Calculated properties

Crystal  Functional  Result
F-43m BeTe(110) on I-42d CuGaSe2(110)  r²SCAN+rVV10  valence band offset ΔE$_v$ (positive if lower in the substrate) -0.06 eV
I-42m Zr3GeO8(001) on Pbca HfO2(001)  r²SCAN+rVV10 with HSE06 band edges  valence band offset ΔE$_v$ (positive if lower in the substrate) -0.06 eV; conduction band offset ΔE$_c$ (positive if lower in the substrate) -0.35 eV